{"compound": "ordered CdS0.4Se0.4Te0.2", "space_group": "#1", "system": "Cm ordering, 47% unlike pairs", "method": "HSEsol", "calculated bandgap [eV]": 0.00}